{"compound": "Nb3SbTe3", "space_group": "P63/m, No. 176", "method": "r²SCAN", "ΔEf [eV atom⁻¹]": -0.50}
{"compound": "SrMg4Ge2", "space_group": "P42/mnm, No. 136", "method": "r²SCAN", "ΔEf [eV atom⁻¹]": -0.39}
{"compound": "BaGa2O3S", "space_group": "Imm2, No. 44", "method": "r2SCANh", "ΔEf [eV atom⁻¹]": -2.21}
{"compound": "As8Te3", "space_group": "R-3m", "method": "r²SCAN", "ΔEf [eV atom⁻¹]": 0.06}
{"compound": "BaPb2Bi2", "space_group": "R-3m, No. 166", "method": "r2SCAN+rVV10", "ΔEf [eV atom⁻¹]": -0.49}
{"compound": "alpha-quartz-type GaAsO4", "experiment": "formation enthalpy -240.6 kcal/mol (298 K)", "method": "r²SCAN", "ΔEf [eV atom⁻¹]": -1.65}
{"compound": "SmAuGe", "space_group": "P63mc, No. 186", "method": "r²SCAN", "ΔEf [eV atom⁻¹]": -0.94}
{"compound": "Na2Ni7O14", "space_group": "P-1, No. 2", "method": "r2SCAN+U", "ΔEf [eV atom⁻¹]": -0.98}